Computed values

When an O atom (bonded to 1 In, 1 Ga and 1 Zn; 2.63 Å from the defect) at an O vacancy holding one H (charge +1; as H on metal; the missing O was bonded to 1 In, 1 Ga and 2 Zn; nearest metals Ga at 1.9 Å, Zn at 2.1 Å, Zn at 2.5 Å, In at 2.6 Å and Ga at 3.5 Å) in melt-quenched amorphous InGaZnO₄ (quench rate 3 K/ps) is calculated with r2SCAN meta-GGA (remark: not checked against measurements; a learned potential made the glass; without the cell's charged background, about 0.2 eV higher per unit of positive charge; with the core hole its sign may differ), the initial-state contribution to the O 1s binding energy shift from the average over O atoms in the defect-free film is 0.10 eV and the defect-induced initial-state shift in the O 1s binding energy of the same atom is 0.33 eV.
We ran ωB97M-V/C-PCM//B3LYP-D4 on the aqueous cleavage of the Si-O bond of Si(OH)2-O in the ring Si(OH)2O(SiH2O) (a cluster model of strained SiO2) by HF with H3O⁺ (3 further explicit waters, etchant at 1 mol/L, its parts already together, associative path) (remark: this method missed its lab check) and found that its Gibbs free energy barrier at 25 °C (largest rise from the reactants or any preceding minimum) is 38.5 kJ/mol and its log10 of the reaction rate per bond in 1/s from the Eyring equation at 25 °C with the preassociated etchant complex at 1 M is 6.0.
We ran r2SCAN ΔSCF on r2SCAN+rVV10 geometries on a Cl atom (bonded to Si of the surface; 1.7 Å above the adsorbate-free surface's top heavy atom; one of 2 alike) of reacted InCl3 (split into In (on Si) and 3 × Cl (on Si)) on bare Si(100), with buckled dimers (p(2×2)) (coverage 0.85 per nm²) (remark: its lab check passed, but had no case like this; other products may be lower) and found that its EB(Cl 2p3/2) (adsorbate-free surface E_vac = 0, calibrated to one experimental line) is 204.08 eV.
We ran r2SCAN+rVV10 on wurtzite AlN with Gd on 8.33% of the cation sites ((0001) film at -1% biaxial strain, one quasi-random Al44Gd4N48 cell) and found that its mean Bader charge on Al atoms is 2.50 e, its mean Bader charge on Gd atoms is 1.86 e and its mean Bader charge on N atoms is -2.44 e.